First-principles data

[HSE06 ΔSCF] simulation model 2 of a non-crystalline SiO₂ layer over non-crystalline InGaZnO₄, O atom (bonded to 1 Ga at 2.05 Å, 2 Zn at 2.05 to 2.13 Å and 1 In at 2.09 Å; 2.9 Å from the defect's centre; 6.2 Å into the amorphous InGaZnO4 from the interface) at an O vacancy with added F (charge +1; 3.5 Å into the amorphous InGaZnO4 from the interface) in a stack (remark: atoms' shifts narrowly missed their lab check; one small model of the interface): O 1s CLS vs. the same atom with the defect absent = 0.58 eV
[PBEsol with a finer k-mesh on r2SCAN+rVV10 geometries] short-circuited Pt(111)/wurtzite AlN(0001)/Pt(111) capacitor, 8 cation planes thick, fcc Pt strained to fit the film, single domain, with 1/3 O added for each outermost cation at its top interface, at the bottom electrode (remark: the same calculation in r2SCAN+rVV10 missed its lab check; an electrode reconstructed; an interface reacted; includes any change in the interface's bonding): electron barrier change ΔΦn upon polarization switching (away from the electrode minus toward it) = -0.02 eV
[HSE06] Si dangling bond (backed by three Si) with added NH2 near the interface of SiO2 on Si0.75Ge0.25(001) strained to Si, at a depth of 0.8 Å in the Si₀.₇₅Ge₀.₂₅ from interface 2 (remark: one site in one model; its depth differs with its charge): net spin moment, q = 0 = 0.00 Bohr magnetons
[rev-vdW-DF2//r2SCAN+rVV10] adsorbate-free m-WO₃(001), etch step CCl4(g) → CCl3 (near the surface, with no covalent bond to it) + Cl (on 1 W), where the CCl3 is held as a cation (CCl4 breaking its C-Cl bond), 1.08 nm² supercell (remark: not checked against measurements): adsorption energy before reaction (negative if bound) = -0.40 eV, ΔE_rxn (separated reactants → product) = 0.39 eV
[HSE06] Mg1 O1 (No. 225), S dopant on an O site, charge +1, spin 1/2, about D2h symmetry, nucleus: Mg with 5 O at 1.95 to 2.14 Å and 1 S at 2.31 Å, 2.31 Å from the atom with the most spin, mean of 2 alike (remark: the isotropic part lacks core polarization): principal value of A(²⁵Mg) with the lowest magnitude = 1.58 MHz, ²⁵Mg HFC principal component Aii (middle in magnitude) = 1.76 MHz, ²⁵Mg HFC principal component Aii (largest in magnitude) = 1.86 MHz
[r2SCAN-D4/SMD//B3LYP-D4] Ga-N bond cleavage of GaF₂(H₂O)-NHGa(OH)₂(H₂O) by aqueous H₂O₂ on a path conserving the O-O bond of H₂O₂, with GaF₂(H₂O)-NHGa(OH)₂(H₂O) a cluster model of GaN, with 3 extra explicit water molecules and 1 M etchant, route where the new group first attaches to the metal (remark: this method missed its lab check; the change with temperature is unreliable; the metal has fewer neighbors than in many solids, so may react far more easily than its film; the metal may hold too few waters; ωB97M-V's barriers on metals are below measured ones; forms with a further bridge, which can be much lower, were left out): log10 k (Eyring, per bond, k in s⁻¹, 80 °C, 1 M etchant) = 1.8
[PBEsol on r2SCAN geometries] W (Im-3m), K migration by the vacancy mechanism, on W's site, paired with a vacancy of W (remark: the same calculation in r2SCAN missed its lab check on differences between solutes): activation energy for diffusion including vacancy formation, thermal equilibrium vacancies = 4.63 eV, diffusion activation energy at constant vacancy concentration = 1.22 eV
[rev-vdW-DF2] reaction RhCp(CO)2* → Rh(cyclo[CCHCHCHCH])(CO)2* + H* on Rh(211) precovered with 1.7 (Cp) per nm², supercell area of 1.78 nm² (remark: the layer rearranges into a higher form than its reference, and a lower one may exist; the search may have missed a lower arrangement of the layer; the barrier may be too low, as DFT didn't follow the whole path; DFT didn't follow the whole path; the saddle is mainly another motion than the bond's breaking): C–H distance in the transition state, breaking bond = 2.26 Å, magnitude of the imaginary frequency at the transition state in the rigid-slab approximation = 135 cm⁻¹, net adsorbate charge at the transition state from Bader analysis = -0.74 e, ZPE(TS) − ZPE(reactant state) = -0.12 eV
[r2SCAN+rVV10 on rescaled r2SCAN geometries] Al3 Nb1 (No. 139), N at a vacancy trap on the Nb sublattice, N coordinated by 5 Al, vacancy formation energy included, N from NH₃ releasing H₂, removed Nb referenced to elemental Nb (remark: not checked against measurements): dissolution energy neglecting zero-point vibrations = 3.07 eV, ΔE_sol (with r2SCAN ZPE correction) = 2.64 eV
[HSE06 on r2SCAN geometries] F-43m phase of GaP with Cd-for-Ga substitution at 6.25% of the Ga positions (doping level 1.5×10²¹ cm⁻³), neutral dopants arranged periodically, fixed undoped r2SCAN cell, without spin-orbit interaction (remark: this method missed its lab check): calculated host band gap change from the same number of free holes alone (jellium countercharge, no dopant atoms) = 0.012 eV, optical mass of the pristine host at the same hole density with compensating jellium = 0.475 m₀, unscreened ħω_p (undoped host, same hole concentration in jellium) = 2.12 eV
[r2SCAN] amorphous In-Zn oxide (In:Zn = 2:1), O atom (bonded to 3 In; 2.87 Å from the defect) at an O vacancy (charge +2; the missing O was bonded to 4 In; nearest metals In at 2.4 Å, In at 2.5 Å, In at 2.5 Å, In at 2.7 Å and Zn at 3.5 Å) (remark: not checked against measurements; a learned potential made the glass; without the cell's charged background, about 0.2 eV higher per unit of positive charge; with the core hole its sign may differ): O 1s XPS binding energy shift (initial-state approximation) referenced to the mean of all O sites in the defect-free film = 0.07 eV, O 1s binding energy shift in the initial-state approximation, relative to the same atom without the defect = 0.36 eV
[r2SCAN] Si3 Ti5 (No. 193), K dopant on a Ti site, lowest-energy inequivalent site: local magnetic moment on K = 0 Bohr magnetons, relaxation volume = 15.1 Å³, shortest K-Si interatomic distance = 2.73 Å, shortest K-Ti interatomic distance = 2.97 Å
[RPBE//rev-vdW-DF2] SiHI₂/PtSi(011) (b < a < c setting, Si-terminated) with 5.1 F/nm² preadsorbed, supercell area of 1.58 nm² (remark: the same calculation in rev-vdW-DF2 missed its lab check on clean surfaces): formation energy (gas-phase references: HI, SiH₄, H₂) = -0.43 eV, shift in adsorption energy vs. the clean surface (positive if weaker) = 1.43 eV
[r2SCAN with semicore states] amorphous gallium zinc oxide with an atomic Ga:Zn ratio of 2:1, O atom (bonded to 3 Ga at 1.85 to 1.95 Å), defect-free, melt-quenched sample 5 (remark: such values missed their lab check; a learned potential made the glass): NQCC C_Q for ¹⁷O = 5.92 MHz
[r2SCAN] amorphous In-Ga-Zn oxide (In:Ga:Zn = 2:3:1), O atom (bonded to 1 In and 2 Ga; 3.26 Å from the defect) at an O vacancy (charge +2; the missing O was bonded to 1 In, 2 Ga and 1 Zn; nearest metals Zn at 2.2 Å, Ga at 2.3 Å, Ga at 2.3 Å, In at 2.5 Å and Ga at 3.3 Å) (remark: such values missed their lab check; a learned potential made the glass; includes a lasting rearrangement of the glass): NQCC C_Q for ¹⁷O = 5.16 MHz, asymmetry ηQ of the quadrupole coupling tensor = 0.68
[harmonic transition-state theory on optB88-vdW//rev-vdW-DF2] I loss from adsorbed AlI₃ to give AlI₂* and I* on the Al/Rh termination of RhAl(110) in the presence of preadsorbed Rh (15.8 atoms nm⁻²), supercell area of 1.01 nm² (remark: the same calculation in rev-vdW-DF2 missed its lab check on clean surfaces' barriers; the surface itself rearranges; may be too fast, as any rise to the separated fragments isn't counted): log₁₀ of the surface reaction probability per collision from the gas phase at 300 °C = 0.0